Calculated properties

Compound & Case & Method & Remark & In 1s binding energy shift in the initial-state approximation, relative to the In mean in the pristine film [eV] & ΔE_B(In 1s, initial state) with respect to the same site in the defect-free cell [eV] \\
\hline
am-InGaZnO4 & In atom (bonded to 6 O; 2.74 Å from the defect) at interstitial H (charge -1; as a hydroxyl; nearest metals In at 2.6 Å, Zn at 2.6 Å, Ga at 2.7 Å, In at 2.7 Å and In at 2.7 Å) & DFT (r2SCAN) & not checked against measurements; a learned potential made the glass; metals trap two of the electrons, and in HSE06 such forms are almost never as stable as charge +1; without the cell's charged background, about 0.2 eV higher per unit of positive charge; with the core hole its sign may differ & -0.11 & 0.18 \\